DFT results

crystal, space group, theory, volume [Å³/atom]
Rb2MgO2, Ibam, HSE06, 19
Al2MgCaSi2N6, "Pc, #7", r2SCAN, 11